## Mo2 W1 (space group No. 164)
r2SCAN+rVV10 results
DOS within ~0.2 eV of E_F: 0.498 states/eV per atom
Fermi-surface average of v_F: 8.093 10⁵ m/s

## Ge2 Ta1 (space group No. 139), +3% uniaxial strain along [100], other dimensions held
DFT-PBEsol results
DOS within ~0.2 eV of E_F: 0.279 states/eV per atom
Fermi-surface average of v_F: 7.830 10⁵ m/s
E(ε) − E(0): 11.16 meV/atom
uniaxial stress (tension positive): 7.329 GPa